{"formula": "BFN", "sg": "Fm-3m, cubic", "case": "Cl_O, 1/24 substitution", "xc": "N12", "remark": "not the ground state; doubtful: the moment doesn't fit the electron count, so bands are partly filled on this k-mesh", "total magnetization of the cell [μB]": 16.07, "maximum local spin moment [μB]": 3.783}